{"formula": "SiF₂N(CH₃)₂ adsorbate on Ru/Si-terminated RuSi(110) in the CsCl structure", "xc": "RPBE//rev-vdW-DF2", "remark": "the same calculation in rev-vdW-DF2 missed its lab check", "formation energy (against CH4(g), NH3(g), SiH4(g), HF(g) and H2(g)) [eV]": -0.85}
{"formula": "Zr(CH3)Cp adsorbed on Si-terminated ZrSi2(021) (axes c < a < b)", "xc": "RPBE//rev-vdW-DF2", "remark": "the same calculation in rev-vdW-DF2 missed its lab check", "formation energy (against Zr(s), CH4(g) and H2(g)) [eV]": 5.27}
{"formula": "AlH₂(N(CH₃)₃) adsorbed at the Al-terminated (110) face of Al₃Ta", "xc": "optB88-vdW//rev-vdW-DF2", "remark": "the same calculation in rev-vdW-DF2 missed its lab check", "formation energy (against Al(s), CH4(g), NH3(g) and H2(g)) [eV]": 1.17}
{"formula": "CH3CC adsorbed on Mo(110)", "xc": "r²SCAN+rVV10//rev-vdW-DF2", "remark": "the same calculation in rev-vdW-DF2 missed its lab check", "formation energy (against CH4(g) and H2(g)) [eV]": 1.67}
{"formula": "cyclo-CCCH₂CHCHCHCH₂CH adsorption structure on Rh(211)", "xc": "rev-vdW-DF2", "remark": "this method missed its lab check", "formation energy (against CH4(g) and H2(g)) [eV]": 6.75}
{"formula": "CHCCHC on Ir(111)", "xc": "RPBE//rev-vdW-DF2", "remark": "the same calculation in rev-vdW-DF2 missed its lab check", "formation energy (against CH4(g) and H2(g)) [eV]": 5.68}
{"formula": "CH₃O(ads) on Mo₅Si₃(110) with Si termination", "xc": "rev-vdW-DF2", "remark": "this method missed its lab check", "formation energy (against CH4(g), H2O(g) and H2(g)) [eV]": -0.10}
{"formula": "CHCHC adsorbed on Si-terminated IrSi(011) (axes b < a < c)", "xc": "optB88-vdW//rev-vdW-DF2", "remark": "the same calculation in rev-vdW-DF2 missed its lab check", "formation energy (against CH4(g) and H2(g)) [eV]": 3.81}